Computed values

r²SCAN gives Si2AsN3 (P21) (remark: doubtful: the cell and its end members may not have kept one structure) an enthalpy of mixing ΔH_mix from the Pa-3 end members SiN₂ and SiAs₂ of 324.9 meV per atom.